Task: estimate the r²SCAN result for the (01-12) surface of NaGa4N4H (P3m1) (remark: may be polar).
Answer: surface energy 1.66 J/m^2